According to r2SCAN meta-GGA, SrAg2H (space group P-6m2) has a density of 6.30 g/cm³, a cohesive energy per atom of 2.65 eV per atom and a total DOS at the Fermi energy of 0.253 per eV per atom.
According to r2SCAN meta-GGA, ZrBeSi (space group P6̄m2) has a cell volume per atom of 14.6 A^3/atom.
At the r2SCAN+rVV10 level, KNaC6Cl (space group R3m) shows a cell volume per atom of 14.5 A^3/atom.
At the PBEsol, with HSE06's band energies level, BeO (space group P42/mnm) (carriers: holes) shows a HSE06 valence-band density-of-states mass of 3.58 m0.
At the PBEsol, harmonic level, SrCdBiH (space group P3m1) (element: Sr) shows a single-axis r.m.s. vibration amplitude of strontium at 298 K calculated with the PBEsol functional of 0.148 angstrom.
According to r2SCAN meta-GGA, beta-InSe (space group P6₃/mmc) has an ε_inf specified in the AMSET settings of 7.1, a CBM deformation potential E_def of 3.9 eV, an electron drift mobility along the second-best axis at T = 600 K from AMSET of 184 cm²/(V s), a Fröhlich scattering fraction for electrons in the impurity-free crystal at 600 K of 96 %, an AMSET n-type conductivity at 600 K for n = 10¹⁹ cm⁻³ of 448 S/cm and an electron mobility at n = 10¹⁹ cm⁻³ and 600 K (AMSET) of 280 cm²/(V s).
At the HSE06 with spin-orbit coupling level, CsK₂As₇P₄ (space group P1̄) shows a theoretical energy gap of 2.16 eV.
According to PET-OMAD, MgAl₂S₄ (space group I4̄2m) has a (∂P/∂T)_V at room temperature (MLIP) of 0.57 MPa/K.